TiPdGe (P$\bar{6}$2m, No. 189), -1% strain applied along the [11$\bar{2}$0] axis / r²SCAN (remark: without LO-TO splitting) / highest phonon wavenumber at q = 0 (without LO–TO splitting) 263 cm⁻¹
RuRhP (F$\bar{4}$3m, No. 216) / BLYP (remark: without LO-TO splitting) / highest phonon wavenumber at q = 0 (without LO–TO splitting) 298 cm⁻¹
ordered WSe$_{1.25}$Te$_{0.75}$ (P3m1, No. 156), +3% strain applied along the [1$\bar{1}$00] axis / r2SCAN+rVV10 (remark: without LO-TO splitting) / highest phonon wavenumber at q = 0 (without LO–TO splitting) 296 cm⁻¹
RbCO$_{3}$ (R$\bar{3}$c, No. 167), -1.2% equibiaxial strain in (11$\bar{2}$0) / PBEsol (remark: doubtful: the result may have an error that comes from the set-up or the analysis; without LO-TO splitting) / highest phonon wavenumber at q = 0 (without LO–TO splitting) 1436 cm⁻¹
SrMgZn$_{2}$Ga (Imm2, No. 44) / PET-OMAD-S (machine-learned potential) (remark: without LO-TO splitting) / highest phonon wavenumber at q = 0 (without LO–TO splitting) 241 cm⁻¹
SrAl$_{2}$P$_{2}$ (R$\bar{3}$m, No. 166) / r²SCAN (remark: without LO-TO splitting) / highest phonon wavenumber at q = 0 (without LO–TO splitting) 445 cm⁻¹
HgTl$_{2}$PbBr$_{4}$ (C2/m, No. 12), (010) in-plane biaxial strain of -2.25%, no out-of-plane cell relaxation / PBEsol (remark: without LO-TO splitting) / highest phonon wavenumber at q = 0 (without LO–TO splitting) 136 cm⁻¹
ordered Hf$_{0.25}$Zr$_{0.75}$Pd$_{2}$ (Immm, No. 71) / PET-OMAD-S (machine-learned potential) (remark: without LO-TO splitting) / highest phonon wavenumber at q = 0 (without LO–TO splitting) 201 cm⁻¹
Ta$_{2}$Co (I4/mcm, No. 140), +2% equibiaxial strain in (110) / PET-OMAD-S (machine-learned potential) (remark: without LO-TO splitting) / highest phonon wavenumber at q = 0 (without LO–TO splitting) 277 cm⁻¹
ZrV4W (F-43m), at 3 GPa / HSE06 (remark: without LO-TO splitting) / highest phonon wavenumber at q = 0 (without LO–TO splitting) 326 cm⁻¹
hafnium diselenide (HfSe$_{2}$) (P6$_{3}$mc, No. 186) / LDA (remark: without LO-TO splitting) / highest phonon wavenumber at q = 0 (without LO–TO splitting) 227 cm⁻¹
ordered Ba$_{0.5}$Ca$_{0.5}$Ga$_{2}$O$_{4}$ (Imm2, No. 44), at p = 15 GPa / PBEsol (remark: without LO-TO splitting) / highest phonon wavenumber at q = 0 (without LO–TO splitting) 812 cm⁻¹
Ti$_{2}$MoVN$_{4}$ (P3m1, No. 156) / PBEsol (remark: without LO-TO splitting) / highest phonon wavenumber at q = 0 (without LO–TO splitting) 625 cm⁻¹
CdSnS3 (R-3) / HSE06+D3(BJ) (remark: without LO-TO splitting) / highest phonon wavenumber at q = 0 (without LO–TO splitting) 365 cm⁻¹
cadmium hafnate (CdHfO$_{3}$) (R$\bar{3}$, No. 148), (10$\bar{1}$0) in-plane biaxial strain of +2.4%, no out-of-plane cell relaxation / PBEsol (remark: without LO-TO splitting) / highest phonon wavenumber at q = 0 (without LO–TO splitting) 611 cm⁻¹
SnHgSe$_{2}$ (P6$_{3}$mc, No. 186) / r2SCAN+rVV10 (remark: without LO-TO splitting) / highest phonon wavenumber at q = 0 (without LO–TO splitting) 210 cm⁻¹